First-principles data

[DFT-r2SCAN] Sc₄AuCSb (Cmcm): plasma frequency = 1.54 eV, rms Fermi velocity = 1.99 ×10⁵ m/s, resistivity times mean free path = 46.0 ×10⁻¹⁶ Ω m², lowest plasma frequency = 1.50 eV, highest plasma frequency = 1.62 eV, resistivity times mean free path along best axis = 44.1 ×10⁻¹⁶ Ω m²
[DFT-HSE06] Rb2CuAuO4 (Amm2): calculated band gap = 2.44 eV
[DFT-r2SCAN] HfTiRh₄Zn₂ (P4/mmm): permittivity at 633 nm (ε1) = -1.8, permittivity at 633 nm (ε2) = 18
[DFT-r2SCAN] Mg₂IrZn₆ (P4₂/mnm): mean Bader charge (Mg) = 1.60 e, mean Bader charge (Ir) = -1.66 e, mean Bader charge (Zn) = -0.26 e
[r2SCAN+U] Li₄PbMnO₆ (C2): largest spin moment within a sphere = 2.66 μB
[r2SCAN+U] Ce₆AmO₁₂ (R3̄): magnetisation = 0.36 T, spin polarisation at Fermi level = 100 %
[DFT-r2SCAN] MgZrZn₂ (P4/mmm): quadrupole coupling size (Zr) = 40.3 MHz, highest NQR line (Zr) = 12.1 MHz, field gradient Vzz (Zn) = 4.42 ×10²¹ V/m², field gradient's asymmetry (Zn) = 0.68, quadrupole coupling size (Zn) = 13.1 MHz, highest NQR line (Zn) = 3.64 MHz
[DFT-r2SCAN] La3Pd3Cu2 (Cmcm): volume = 22.4 Å³/atom
[r2SCAN+U+rVV10] K3Mn2SnCl9 (P-3m1): electron density of states mass = 3.7 m_e, effective density of conduction states at 300 K = 1.8e+20 per cm³, distance to the next conduction band of its spin = 0.33 eV, hole mass = 1.6 m_e, hole density of states mass = 2.5 m_e, effective density of valence states at 300 K = 9.6e+19 per cm³
[DFT-r2SCAN] DySnGe (Cmcm): states at the Fermi level per eV per atom of its element (Dy 5d) = 0.50, states at the Fermi level per eV per atom of its element (Sn 5s) = 0.034, states at the Fermi level per eV per atom of its element (Sn 5p) = 0.38, states at the Fermi level per eV per atom of its element (Ge 4s) = 0.022, states at the Fermi level per eV per atom of its element (Ge 4p) = 0.22
[r2SCAN+rVV10] Sr₄SnS₅ (I4): energy above hull = 24 meV/atom, cohesive energy = 4.74 eV/atom, density = 3.88 g/cm³, formation energy with spin-orbit coupling = -2.072 eV/atom
[DFT-r2SCAN] Y₂MoCoSi₂C (Cm): plasma frequency = 2.46 eV, rms Fermi velocity = 2.48 ×10⁵ m/s, resistivity times mean free path = 21.3 ×10⁻¹⁶ Ω m², lowest plasma frequency = 2.30 eV, highest plasma frequency = 2.58 eV, resistivity times mean free path along best axis = 19.9 ×10⁻¹⁶ Ω m²
[DFT-r2SCAN] Sc5Sb4As (I4/mmm): permittivity at 633 nm (ε1) = 8.6, permittivity at 633 nm (ε2) = 16
[r2SCAN+rVV10] Zr3TeCl7 (P3m1): electron density of states mass = 6.8 m_e, effective density of conduction states at 300 K = 4.4e+20 per cm³, distance to the next conduction band of its spin = 0.26 eV, hole mass = 8.4 m_e, hole density of states mass = 7.8 m_e, effective density of valence states at 300 K = 5.4e+20 per cm³
[DFT-r2SCAN] VCr₃Mn₄ (Pmmm): colour CIELAB (L*) = 72, colour CIELAB (a*) = -1, colour CIELAB (b*) = 1, colour CIELAB (C*) = 1
[DFT-r2SCAN] Sc5Ti (Cmmm): nearest neighbours (Sc–Sc) = 3.15 Å, nearest neighbours (Sc–Ti) = 3.15 Å
[r2SCAN+U+rVV10] Mo2OF8 (C2/m): magnetic moment = 0.18 μB/atom
[r2SCAN+rVV10] Nb₂Te (P4/nmm): electrons per atom (filled shells, Nb 4d) = 4.3, band centre from the Fermi level (filled shells, Nb 4d) = -2.19 eV, electrons per atom (filled shells, Te 5s) = 1.7, band centre from the Fermi level (filled shells, Te 5s) = -12.27 eV, electrons per atom (filled shells, Te 5p) = 4.2, band centre from the Fermi level (filled shells, Te 5p) = -4.11 eV
[r2SCAN+rVV10] Rb₂Se₃ (Cmc2₁): gap slope with pressure = -1.6 meV/GPa, calculated gap slope with log volume = 0.03 eV, calculated least direct gap slope with log volume = -0.19 eV, hydrostatic bulk modulus = 17.4 GPa
[DFT-r2SCAN] WCrRh₆ (P6̄m2): states at the Fermi level = 0.85 per eV per atom
[DFT-r2SCAN] EuGa2 (Imma): formation energy = -0.63 eV/atom
[r2SCAN+U] CaCuF4 (Cmc21): formation energy = -3.00 eV/atom
[DFT-r2SCAN] V15Au (Pmmm): states at Fermi level with spin-orbit coupling = 1.08 per eV per atom
[DFT-r2SCAN] Zr₅As₃S (P6₃/mcm): volume = 18.5 Å³/atom